rhombohedral As2Te3, niobium at the tellurium position (6-fold site), 1 in 21; PET-OMAD-S+D3(BJ) (machine-learned potential); substitutional energy: 0.82 eV
K2TiO3 [Cmcm], Hf substituting for Ti, 1 in 6; r2SCAN+D3(BJ)-ATM (remark: doubtful: it includes the strain energy of another functional's geometry); substitutional energy: -0.24 eV
In4AlSb5 [F222], silicon at the indium position (site 2 of 2), 1 in 12; DFT (r2SCAN) (remark: doubtful); substitutional energy: 1.69 eV
HgTe [F-43m], germanium at the tellurium position, 1 in 27; DFT-PBEsol; substitutional energy: 1.45 eV
Sc4ZrNi2Bi [Fmmm], tin at the bismuth position, 1 in 4; r2SCAN+SOC (remark: doubtful: it includes the strain energy of another functional's geometry); substitutional energy: -0.08 eV
ZnO, molybdenum at the zinc position, 1 in 18; r2SCAN+rVV10; substitutional energy: 3.31 eV
FeNi6Ge [P4/mmm], Mn substituting for Fe, 1 in 4; PET-OMat-S (machine-learned potential); substitutional energy: -0.22 eV
A15 Nb3Ge, gold at the niobium position, 1 in 24; DFT-PBEsol; substitutional energy: -0.09 eV